When TaCo3 (R-3m) is calculated with r²SCAN, the net spin moment is 0.5 μB/atom.

When LaFe2PN (Cmcm) is calculated with r²SCAN, the net spin moment is 0.0 μB/atom.